Within r2SCAN meta-GGA, TmPdGe (space group Imm2, no. 44) is found to have a mean Bader charge on thulium atoms of 1.66 e, a mean Bader charge on palladium atoms of -1.03 e and a mean Bader charge on germanium atoms of -0.64 e.
Bi2GaTaO7 (space group Imma, no. 74) was studied in r2SCAN meta-GGA, where its mean Bader charge on bismuth atoms equals 2.02 e, its mean Bader charge on gallium atoms equals 2.02 e, its mean Bader charge on tantalum atoms equals 3.03 e and its mean Bader charge on oxygen atoms equals -1.30 e.
KBa2P5 (space group Cmc21, no. 36) was studied in r2SCAN+rVV10, where its mean Bader charge on potassium atoms equals 0.79 e, its mean Bader charge on barium atoms equals 1.35 e and its mean Bader charge on phosphorus atoms equals -0.70 e.
Within r2SCAN meta-GGA, Cm(SO4)Cl (space group P21/c, no. 14) is found to have an average QTAIM charge on Cm of 2.26 e, a mean Bader charge on sulfur atoms of 4.11 e, a mean Bader charge on chlorine atoms of -0.69 e and a mean Bader charge on oxygen atoms of -1.42 e.
CrNi2B4 (space group Immm) was studied in r2SCAN meta-GGA, where its mean Bader charge on chromium atoms equals 1.15 e, its mean Bader charge on nickel atoms equals 0.26 e and its mean Bader charge on boron atoms equals -0.42 e.
Within r2SCAN meta-GGA, HfMn2 (space group R-3m, no. 166) is found to have a mean Bader charge on hafnium atoms of 1.18 e and a mean Bader charge on manganese atoms of -0.59 e.
Zr3Se4 (space group Cmmm, no. 65) was studied in r2SCAN meta-GGA, where its mean Bader charge on zirconium atoms equals 1.73 e and its mean Bader charge on selenium atoms equals -1.30 e.
LaPtSb (space group P63mc, no. 186) was studied in r2SCAN+rVV10, where its mean Bader charge on lanthanum atoms equals 1.65 e, its mean Bader charge on platinum atoms equals -1.27 e and its mean Bader charge on antimony atoms equals -0.38 e.
Within r2SCAN+U, CuMnTeO6 (space group Pc, no. 7) is found to have a mean Bader charge on copper atoms of 1.36 e, a mean Bader charge on manganese atoms of 2.06 e, a mean Bader charge on tellurium atoms of 3.43 e and a mean Bader charge on oxygen atoms of -1.14 e.
Within r2SCAN meta-GGA, La2Au6Al3 (space group R-3c, no. 167) is found to have a mean Bader charge on lanthanum atoms of 1.70 e, a mean Bader charge on gold atoms of -1.36 e and a mean Bader charge on aluminum atoms of 1.59 e.
Within r2SCAN+rVV10, PuCl5F (space group Imm2, no. 44) is found to have a mean Bader charge on plutonium atoms of 2.38 e, a mean Bader charge on chlorine atoms of -0.33 e and a mean Bader charge on fluorine atoms of -0.73 e.
SrInUBr6 (space group P-31c, no. 163) was studied in r2SCAN+U, where its mean Bader charge on strontium atoms equals 1.60 e, its mean Bader charge on indium atoms equals 0.79 e, its mean Bader charge on uranium atoms equals 2.03 e and its mean Bader charge on bromine atoms equals -0.74 e.
BaGeTe2 (space group C2/c, no. 15) was studied in r2SCAN+rVV10, where its mean Bader charge on barium atoms equals 1.40 e, its mean Bader charge on germanium atoms equals 0.45 e and its mean Bader charge on tellurium atoms equals -0.93 e.
Within r2SCAN meta-GGA, Li8P2Se (space group Immm) is found to have a mean Bader charge on lithium atoms of 0.86 e, a mean Bader charge on phosphorus atoms of -2.53 e and a mean Bader charge on selenium atoms of -1.83 e.
Sr4Ag3Ga (space group Pmm2, no. 25) was studied in r2SCAN meta-GGA, where its mean Bader charge on strontium atoms equals 1.28 e, its mean Bader charge on silver atoms equals -1.28 e and its mean Bader charge on gallium atoms equals -1.26 e.
SrTeSe2 (space group Cmc21, no. 36) was studied in r2SCAN+rVV10, where its mean Bader charge on strontium atoms equals 1.51 e, its mean Bader charge on tellurium atoms equals 0.19 e and its mean Bader charge on selenium atoms equals -0.85 e.
Within r2SCAN meta-GGA, Pd2Cu2As (space group C2/c, no. 15) is found to have a mean Bader charge on palladium atoms of -0.19 e, a mean Bader charge on copper atoms of 0.21 e and a mean Bader charge on arsenic atoms of -0.04 e.
EuAu2Al2 (space group P4/nmm, no. 129) was studied in r2SCAN meta-GGA, where its mean Bader charge on europium atoms equals 1.40 e, its mean Bader charge on gold atoms equals -2.31 e and its mean Bader charge on aluminum atoms equals 1.61 e.
Within r2SCAN meta-GGA, Rh3Pt4Zn2 (space group C2/m, no. 12) is found to have a mean Bader charge on rhodium atoms of 0.04 e, a mean Bader charge on platinum atoms of -0.37 e and a mean Bader charge on zinc atoms of 0.68 e.
C7H14O6P2 (space group C2/c) was studied in r2SCAN+rVV10, where its mean Bader charge on carbon atoms equals 0.01 e, its mean Bader charge on hydrogen atoms equals 0.09 e, its mean Bader charge on phosphorus atoms equals 3.63 e and its mean Bader charge on oxygen atoms equals -1.43 e.
Within r2SCAN meta-GGA, Co5In (space group Cmmm, no. 65) is found to have a mean Bader charge on cobalt atoms of -0.05 e and a mean Bader charge on indium atoms of 0.24 e.
Within r2SCAN meta-GGA, La8InAl2 (space group Immm, no. 71) is found to have a mean Bader charge on lanthanum atoms of 0.62 e, a mean Bader charge on indium atoms of -1.72 e and a mean Bader charge on aluminum atoms of -1.62 e.
Within r2SCAN meta-GGA, Cr2NiRh2 (space group C2/m) is found to have a mean Bader charge on chromium atoms of 0.79 e, a mean Bader charge on nickel atoms of -0.21 e and a mean Bader charge on rhodium atoms of -0.68 e.
PbBiBS4 (space group P21, no. 4) was studied in r2SCAN+rVV10, where its mean Bader charge on lead atoms equals 1.10 e, its mean Bader charge on bismuth atoms equals 1.34 e, its mean Bader charge on boron atoms equals 1.77 e and its mean Bader charge on sulfur atoms equals -1.05 e.